At the HISS level, Zr3TiPd12 (P-3m1) shows a calculated band gap of 0.0 eV.
At the HSEsol level, a thin (110)-oriented layer of MgTiCuIn (about 11 Å thick, with Al for the outermost In) shows a calculated band gap of 0.0 eV.
At the HSE06 level, a (110)-oriented surface of Ca3MgAg2 (P4/mmm) (10.3 Å film) shows a calculated band gap of 0.0 eV.
At the CAM-B3LYP level, BaMgBi2O5 (Immm) shows a calculated band gap of 5.4 eV.
At the HISS level, a (10-11)-oriented surface of YNi6Ge6 (P6/mmm) (11.5 Å film) shows a calculated band gap of 0.0 eV.
At the r2SCAN level, Au3Ag4 (C2/m) shows a calculated band gap of 0.0 eV.
As measured, Mg2SiO4 (forsterite, Pnma) has an optical gap of 7.5 eV (single crystal, onset of absorption, possibly excitonic, band gap may be higher, optical transmission). At the HSE06 level, Mg2SiO4 (Fddd) shows a calculated band gap of 6.0 eV.
According to HISS, a (11-20)-oriented surface of CaMg5As4 (P-3m1) (4.3 Å film) has a calculated band gap of 2.0 eV.
According to mTASK, a nanosheet of Bi2S2Te (R3m) (1 layer) has a calculated band gap of 2.0 eV.
At the PBEsol level, a (110)-oriented surface of Y3RhNi (P2_1/m) (13.7 Å film) shows a calculated band gap of 0.0 eV.
At the PBEsol level, a (100)-oriented surface of CaAuBi2 (P4/nmm) (11.7 Å film) shows a calculated band gap of 0.0 eV.
According to r2SCAN, MnAl5Cd (Ama2) has a calculated band gap of 0.0 eV.
According to N12-SX, a (110)-oriented surface of SrSiAs2 (I-42d) (12.6 Å film) has a calculated band gap of 1.6 eV.
According to HSE06, the (100) surface of V2PtSi2 (P4/mbm) (12.4 Å film) has a calculated band gap of 0.0 eV.
At the HSE06 level, TlInCdGeSe4 (I222) shows a calculated band gap of 0.8 eV.
At the LDA level, a (100)-oriented surface of CaInO2Cl (C2/m) (10.8 Å film) shows a calculated band gap of 1.6 eV.
At the HSE06 level, a (11-20)-oriented surface of Zr2Mo2C3 (R3m) (4.7 Å film) shows a calculated band gap of 0.0 eV.
According to r2SCAN, a (11-20)-oriented surface of ordered LaTe0.75S0.25 (R-3m) (8.7 Å film) has a calculated band gap of 0.0 eV.
At the HSE06 level, BeZn2Te2Se (Cm) shows a calculated band gap of 2.3 eV.
According to HISS, Li4CuNCl2 (Immm) has a calculated band gap of 2.8 eV.
At the rVV10 level, a nanosheet of V3Te2 (I4/mmm) (3 layers) shows a calculated band gap of 0.0 eV.
According to HISS, a (010)-oriented surface of La3In2Ga2 (C2/m) (10.4 Å film) has a calculated band gap of 0.0 eV.
According to LDA, Li8Ba2BiSb3 (Pm) has a calculated band gap of 0.4 eV.
At the HSE06 level, the (001) surface of MgSc6Ir5 (Immm) (6.9 Å film) shows a calculated band gap of 0.0 eV.
According to HSE06, NaBTiO4 (I-4) has a calculated band gap of 6.0 eV.
At the HSE06 level, RhCo2Ni (P4mm) shows a calculated band gap of 0.0 eV.
At the BEEF-vdW level, a (001)-oriented surface of Ag4Cu (C2/m) (11.4 Å film) shows a calculated band gap of 0.0 eV.
At the HSE12s level, a (010)-oriented surface of Nb3Pd (Cmmm) (6.6 Å film) shows a calculated band gap of 0.0 eV.
According to HSE06, Zn2CdIn3P3Se3 (Cm) has a calculated band gap of 1.6 eV.
According to PBEsol, Mg2B (P-3m1) has a calculated band gap of 0.0 eV.
At the HSE06 level, a (101) film of PtSi (about 8 Å thick, with Co for the outermost Pt) shows a calculated band gap of 0.0 eV.
According to HSE06, a (110)-oriented surface of cubic HgF2 (3.9 Å film) has a calculated band gap of 3.3 eV.